At the HSE06 level, Ba2PbTe3 (space group P-3m1) (-2% biaxial strain in the (0001) plane) (remark: doubtful) shows a m$_e$* of 0.27 m_e.
According to PBEsol, AlFe$_2$TiO$_6$ (space group P4/mmm) (remark: doubtful) has a mean atomic volume of 9.8 Å^3/atom.
At the PET-OMat-S (machine-learned potential) level, ScInGaTiO6 (space group R3) shows an incompressibility of 160 GPa.
According to r2SCAN, Al$_4$Ag$_2$PtIr (space group P4mm) (under uniaxial strain of +3% in the [100] direction, other dimensions fixed) has a density of states within about 0.2 eV of the Fermi energy of 0.292 states/eV per atom, an elastic strain energy of 8.105 meV per atom and an axial stress under uniaxial loading (tensile positive) of 5.092 GPa.